Computed values

formula & space group & system & theory & remark & E_f [eV] \\
\hline
In6Ga2As7Sb & Cm & neutral As vacancy (site 5 of 7), vs. pure elements, 48 atoms/cell & PBEsol & doubtful & 2.23 \\
SrCu3O4 (strontium copper oxide) & Cmmm & neutral Sr vacancy, vs. pure elements, 32 atoms/cell & BEEF-vdW & doubtful: it includes the strain energy of another functional's geometry & 6.25 \\
Cs2IrOCl5 & Cmcm & neutral Cl interstitial, vs. pure elements, 36 atoms/cell & HSE06 & doubtful: it includes the strain energy of another functional's geometry & 0.60 \\
Ag2HgSiSe2Te2 & C2 & neutral Se-on-Si antisite defect, vs. pure elements, 32 atoms/cell & vdW-DF2 & doubtful: it includes the strain energy of another functional's geometry & 2.01 \\